| Formula | Space group | Case | Method | Remark | Isotropic part of the zinc-67 hyperfine coupling [MHz] | ⁶⁷Zn dipolar hyperfine coupling T (A∥ = a_iso + 2T) [MHz] |
|---|---|---|---|---|---|---|
| monoclinic InGaZnO₄ | P2/m | W–Zn complex (W_In–Zn_Ga), Ga and Zn ordered in rows, charge +1, spin 1/2, on the In site with 6 O at a mean 2.19 Å, about C1 symmetry, nucleus: Zn with 5 O at 1.96 to 2.25 Å, part of the defect, 3.68 Å from the atom with the most spin | r2SCAN on HSE06 geometries | the isotropic part lacks core polarization | 1.64 | 0.08 |
| wurtzite ZnO | P6₃mc | Na–vacancy complex (Na_Zn–V_O), charge 0, spin 1/2, about Cs symmetry, nucleus: Zn with 3 O at 1.93 Å, 3.36 Å from the atom with the most spin | r2SCAN on HSE06 geometries | this charge is never the stable one; the isotropic part lacks core polarization | 63.4 | 5.75 |